We ran r²SCAN+rVV10 on Fe<sub>4</sub>PSe<sub>3</sub> (P4mm, #99) and found that its max. atomic moment is 2.90 μB, its magnetization is 0.00 T, its abs((N_↑ − N_↓)/(N_↑ + N_↓)) at E<sub>F</sub> is 0.0 % and its energy of the lowest non-ferromagnetic order relative to the ferromagnetic state is -261.3 meV per magnetic atom.
We ran DFT (r2SCAN) on TlInS<sub>2</sub> (thallium indium disulfide) (R-3m, #166) and found that its E<sub>form</sub> is -0.7 eV/atom.